Formula & Space group & Theory & Remark & Result \\
\hline
monoclinic Mg$_3$Hg$_3$Se$_4$S$_2$ & Cm & LDA & doubtful: it includes the strain energy of another functional's geometry & mixing energy relative to HgMgS$_2$ and HgMgSe$_2$ in the P3m1 structure 1.862 meV/atom \\
Al4GeO8 & C2/m & rigid-ion Morse (force field) & without LO-TO splitting & highest phonon wavenumber at q = 0 (without LO–TO splitting) 954 cm-1 \\